First-principles data

## ordered Hf0.5Zr0.5O2 (#7), vacancy-hydrogen pair (v_O–H_i), polar orthorhombic phase, Hf and Zr in alternate (001) planes, charge -1, on the O site with 2 Hf at 2.13 to 2.25 Å and 2 Zr at 2.13 to 2.26 Å, atom: Hf with 1 H at 1.98 Å and 6 O at 2.06 to 2.23 Å, 2.0 Å from the defect
PBEsol ΔSCF on r2SCAN geometries results
remark: such values missed their lab check, which had only other elements; the frozen core may make Hf's shifts 10 to 20% too large
Hf 4f core-level shift relative to the perfect crystal: -0.68 eV

## monoclinic HfO2(010) between TiN(001) electrodes with 3.7 more O per nm², Hf atom (bonded to 6 O at 2.06 to 2.19 Å; 2.6 Å from the defect's centre; 2.9 Å into the monoclinic HfO2(010) from the electrode's outer plane) at interstitial H (2.2 Å into the monoclinic HfO2(010) from the electrode's outer plane) in a stack
r2SCAN ΔSCF results
remark: atoms' shifts narrowly missed their lab check; one small model of the interface; the shift's zero is unsure by a few tenths of an eV; the frozen core made Hf's shifts 21% too large in test molecules
BE(Hf 4f) − mean BE(Hf 4f in defect-free monoclinic HfO2(010), 3–5.5 Å from the metal): 0.22 eV

## baddeleyite-type hafnia, zirconium-vacancy pair (Zr_Hf–v_O), charge +2, on the O site with 3 Hf at 2.04 to 2.14 Å, atom: Hf with 6 O at 2.02 to 2.15 Å, 2.3 Å from the defect
PBEsol ΔSCF on r2SCAN geometries results
remark: such values missed their lab check, which had only other elements; the frozen core may make Hf's shifts 10 to 20% too large
Hf 4f core-level shift relative to the perfect crystal: 0.54 eV

## HfO2 (monoclinic, (001) orientation) on SiO2 (amorphous), Hf atom (bonded to 7 O at 2.04 to 2.21 Å; 3.4 Å from the defect's centre; 4.1 Å into the monoclinic HfO2 from the interface) at interstitial H (charge +1; 4.8 Å into the monoclinic HfO2 from the interface) in a stack
HSE06 ΔSCF results
remark: atoms' shifts narrowly missed their lab check; one small model of the interface; the frozen core made Hf's shifts 21% too large in test molecules
E_B(Hf 4f) − mean E_B(Hf 4f, interior of defect-free monoclinic HfO2): 0.18 eV

## amorphous Hf0.5Zr0.5O2 on amorphous SiO2, Hf atom (bonded to 6 O at 2.01 to 2.40 Å; 5.9 Å into the amorphous Hf0.5Zr0.5O2 from the interface) in a stack
r2SCAN ΔSCF on HSE06 geometries results
remark: atoms' shifts narrowly missed their lab check; one small model of the interface; the frozen core made Hf's shifts 21% too large in test molecules
Hf 4f chemical shift from the average binding energy in the bulk-like region of the amorphous Hf0.5Zr0.5O2: -0.24 eV

## HfO2 on Al2O3 (both amorphous), Hf atom (bonded to 6 O at 1.98 to 2.65 Å and 1 Al at 2.90 Å; 1.8 Å from the defect's centre; 0.3 Å into the amorphous HfO2 from the interface) at an O vacancy (charge 0; 0.5 Å into the amorphous Al2O3 from the interface) in a stack
PBEsol ΔSCF on HSE06 geometries results
remark: atoms' shifts narrowly missed their lab check; one small model of the interface; the frozen core made Hf's shifts 21% too large in test molecules
Hf 4f core-level shift (CLS) referenced to the same atom in the defect-free cell: -0.46 eV
Hf 4f initial-state shift referenced to the same atom without the defect: -0.17 eV
final-state component of the Hf 4f CLS vs. the same atom in the defect-free cell: -0.29 eV

## monoclinic HfO2(010) between Pt(111) electrodes, Hf atom (bonded to 7 O at 2.00 to 2.27 Å; 5.2 Å into the monoclinic HfO2(010) from the electrode's outer plane) in a stack
r2SCAN ΔSCF results
remark: atoms' shifts narrowly missed their lab check; one small model of the interface; the shift's zero is unsure by a few tenths of an eV; the frozen core made Hf's shifts 21% too large in test molecules
hafnium 4f binding energy minus its average over the monoclinic HfO2(010) region 3 to 5.5 Å away from the metal: -0.02 eV

## HfO2/SiO2/(110) Si heterostructure, Hf atom (bonded to 5 O at 1.88 to 2.10 Å; 4.0 Å into the amorphous HfO2 from the SiO2/HfO2 interface nearest the channel's lower face) in a stack
PBEsol ΔSCF on HSE06 geometries results
remark: atoms' shifts narrowly missed their lab check; one small model of the interface; a final state kept from drawing electrons into an empty level; the frozen core made Hf's shifts 21% too large in test molecules
Hf 4f chemical shift from the average binding energy in the bulk-like region of the amorphous HfO2: -0.33 eV
Hf 4f binding-energy shift in the initial-state approximation, referenced to the mean line inside the amorphous HfO2 layer: -0.42 eV
final-state term of ΔE_B(Hf 4f) relative to the mean line inside the a-HfO2: 0.09 eV